First-principles data

Cu3AsTe4 in I-42m, #121; GGA-PBEsol; elastic constant C33 76.56 GPa; elastic constant C44 26.61 GPa; Poisson's ratio (Hill average) 0.353; longitudinal speed of sound in a polycrystal 3.734 km/s; transverse speed of sound in a polycrystal 1.779 km/s; elastic Debye temperature 201.5 K
Hf4O in Pm-3m, #221; r2SCAN+rVV10; volume 17.9 Å³/atom
Ca3N2 in C2/m; r²SCAN; formation energy -0.91 eV/atom [lab value: Ca3N2 (Ia-3): formation enthalpy -103.2 kcal/mol, or -0.895 eV/atom]
Fe2Pt3Mn in C2/m; PET-OMat-S (machine-learned potential) (remark: not the ground state); lowest optical phonon at the zone centre (negative if imaginary) 81.27 cm⁻¹
Ti4Co3Cu in Pmmm; PBEsol+SOC (remark: doubtful: the result may owe much to the strain of another method's geometry); largest spin moment on one atom 0.657 μB
ordered Sn0.5Ge0.5O2 in Cmmm, #65; r²SCAN; lattice constant a 6.437 Å; lattice constant b 6.551 Å; lattice constant c 3.050 Å; density 6.593 g/cm³; mean distance to the nearest neighbour 1.924 Å; shortest distance from Ge to its first shell of neighbours 1.876 Å
Fr5CuO2Po in P4/mmm, #123, +1% uniaxial strain along [110]; r2SCAN+rVV10; theoretical band gap 0.28 eV
Y2N in R-3m, #166; r2SCAN+SOC; volume 21.1 Å³/atom
B3As2Sb in Imm2, #44; TM; volume 14.8 Å³/atom
SnGe6Pb in R3m; GGA-PBEsol; formation energy 0.14 eV/atom
Mg3PtAu2 in P4/mmm, #123; LDA; density of states within about 0.2 eV of the Fermi level 0.296 states/eV per atom
MgCd2Zn2Se5 in Imm2, #44; GGA-PBEsol; formation energy -0.72 eV/atom
GeCu2O4 in C2/c, +1.2% uniaxial strain along [100]; GGA-PBEsol; magnetic moment 0.00 μB/atom
Mg2In2S2Se3 in P-3m1, #164; HSE06+D3 (remark: without LO-TO splitting); highest zone-center phonon 406 cm-1
HfSnO4 in C2/m, #12; BEEF-vdW; formation energy -2.37 eV/atom
HfPbO4 in I4_1/a, #88; GGA-PBEsol; formation energy -2.18 eV/atom